thoreaulite (SnTa<sub>2</sub>O<sub>6</sub>), tantalum-on-tin antisite (Ta<sub>Sn</sub>), growth conditions giving the lowest defect formation energy; r2SCAN with HSE06 band edges (remark: further charges may be stable); formation energy with the Fermi level at midgap 2.92 eV
tetragonal MgCdZn<sub>2</sub>Te<sub>4</sub>(0 0 1) surface [I-42m, tetragonal], top layer half a layer of Zn, then 2 Te; r2SCAN+rVV10; displacement of surface zinc atoms away from the middle of the slab -1.39 Å
orthorhombic CuRhSnS<sub>4</sub>(0 1 1) surface [Imma, orthorhombic], top layer Sn, then Cu, from the bulk band edges; DFT (r2SCAN); E<sub>vac</sub> − E<sub>VBM</sub> 4.4 eV
triclinic C<sub>4</sub>H<sub>14</sub>F<sub>2</sub>N<sub>2</sub>O<sub>10</sub>P<sub>2</sub>U<sub>2</sub>(1 0 -2) surface [P-1, triclinic], top layer OF, then 2 H, from the bulk band edges; r2SCAN+rVV10; E<sub>vac</sub> − E<sub>VBM</sub> 7.2 eV
GdTi<sub>0.75</sub>Cr<sub>0.25</sub>O<sub>3</sub> [Pnma, orthorhombic], disordered solid solution; r2SCAN+U; average Ti–O nearest-neighbor distance 2.05 Å; average Cr–O nearest-neighbor distance 2.01 Å
HgZnTe (Hg content 48.6%) [F-43m, cubic], disordered solid solution; r2SCAN+rVV10; average Hg–Te nearest-neighbor distance 2.81 Å; average Zn–Te nearest-neighbor distance 2.65 Å
cubic Mn<sub>3</sub>InC(1 1 0) surface [Pm-3m, cubic], top layer half a layer of Mn, then MnInC; DFT (r2SCAN); displacement of surface manganese atoms away from the middle of the slab -0.13 Å
Pd2CeAs2 [I4/mmm, tetragonal], (1 0 3) face, Pd-terminated, with As beneath; DFT (r2SCAN); magnetization integrated within the sphere around each topmost Ce atom 0.96 μB